Formula & Symmetry & System & Method & Remark & Result \\
\hline
YCu$_{2}$As$_{2}$ & P-3m1 & (11-20)-oriented surface, slab thickness = 4.0 Å & r2SCAN+SOC & - & electronic density of states near the Fermi level (within about 0.2 eV) 0.598 states/eV per atom \\
Sc$_{3}$Ru$_{2}$PdIn$_{3}$ & P-62m & (10-10)-oriented surface, slab thickness = 13.2 Å & r²SCAN & - & electronic density of states near the Fermi level (within about 0.2 eV) 0.744 states/eV per atom \\
GaSb & - & (100)-oriented slab, approximately 14 Å thick, with As on the outermost Sb sites & vdW-DF3-opt1 & - & electronic density of states near the Fermi level (within about 0.2 eV) 0.366 states/eV per atom \\
Co$_{4}$Cu & I4/m & (1 0 0)-oriented surface, slab thickness = 8.2 Å & r²SCAN & - & electronic density of states near the Fermi level (within about 0.2 eV) 0.762 states/eV per atom; electron spin polarization in an energy window around E$_{F}$ -60.57 %; largest local spin magnetic moment μ$_{spin}$ 2.103 μB \\
La$_{2}$Ir & P-3m1 & (10-10)-oriented surface, slab thickness = 3.6 Å & vdW-DF & - & electronic density of states near the Fermi level (within about 0.2 eV) 1.720 states/eV per atom \\
CrFe$_{2}$Pd$_{8}$ & C2/m & (0 0 1)-oriented surface, slab thickness = 11.6 Å & HISS & not the ground state & electronic density of states near the Fermi level (within about 0.2 eV) 0.261 states/eV per atom; electron spin polarization in an energy window around E$_{F}$ -18.45 %; largest local spin magnetic moment μ$_{spin}$ 3.637 μB \\
Mn2Zn5 & - & (001) film, about 10 Å thick ({11-23} on the underlying hexagonal axes), with Fe for the outermost Mn & HSE06 & - & electronic density of states near the Fermi level (within about 0.2 eV) 0.295 states/eV per atom; electron spin polarization in an energy window around E$_{F}$ -13.64 %; largest local spin magnetic moment μ$_{spin}$ 4.039 μB \\
B1 AmP & - & (0 0 1)-oriented surface, slab thickness = 16.8 Å & LDA & - & electronic density of states near the Fermi level (within about 0.2 eV) 1.593 states/eV per atom; electron spin polarization in an energy window around E$_{F}$ 98.35 %; largest local spin magnetic moment μ$_{spin}$ 5.778 μB \\
Heusler TiCo$_{2}$Si & - & (1 1 0)-oriented surface, slab thickness = 4.0 Å & PBEsol & - & electronic density of states near the Fermi level (within about 0.2 eV) 0.824 states/eV per atom; largest local spin magnetic moment μ$_{spin}$ 0.000 μB \\
Ti$_{4}$CrGa$_{3}$ & I4/mmm & (1 0 0)-oriented surface, slab thickness = 8.5 Å & r²SCAN & - & electronic density of states near the Fermi level (within about 0.2 eV) 0.865 states/eV per atom \\
Cu$_{2}$SnP$_{2}$ & P-3m1 & - & LDA & - & electronic density of states near the Fermi level (within about 0.2 eV) 0.430 states/eV per atom \\
Sc4RhPt2Zn & R-3m & (10-10) surface, 4.0 Å film & r²SCAN & - & electronic density of states near the Fermi level (within about 0.2 eV) 0.625 states/eV per atom \\